Simulation summary

We ran DFT-r2SCAN on the O_P-Hᵢ associate in GaP (gallium(III) phosphide) (charge state 0) and found that its Ga Bader charge averaged over 3 atoms located 2.2 Å from the center of the defect is 1.02 e, its q_Bader(Ga) for one atom 2.5 Å from the defect center is 0.78 e, its q_Bader(P) for one atom 3.7 Å from the defect center is -0.80 e, its P Bader charge averaged over 3 atoms located 3.9 Å from the center of the defect is -0.80 e, its P Bader charge averaged over 3 atoms located 4.0 Å from the center of the defect is -0.79 e and its Ga Bader charge averaged over 3 atoms located 4.6 Å from the center of the defect is 0.80 e.
When a surface Ga atom (bonded to 3 O, and to F of the adsorbate; 0.1 Å below the adsorbate-free surface's top heavy atom; one of 3 alike) beside reacted NF3 (split into NO (with O from the slab, with no bond to the surface) and 3 × F (on Ga)) on pristine (010) facet of β-phase Ga₂O₃ (adsorption density 0.73 nm⁻²) is calculated with r2SCAN on r2SCAN+rVV10 geometries (remark: the surface is metastable, as it has a lower form; other products may be lower), the Bader effective charge of gallium in the ground state is 1.91 e, the Bader charge on Ga in the core-hole state, including the charge of the hole is 2.30 e and the spread of initial-state Ga 2p3/2 binding-energy shifts over like sites (maximum minus minimum) is 0.10 eV.